First-principles data

According to DFT (r2SCAN), Ga$_3$N$_5$Sr$_3$ (space group P$\bar{1}$) has an isochoric specific heat capacity (298 K) of 0.411 kJ/(kg K).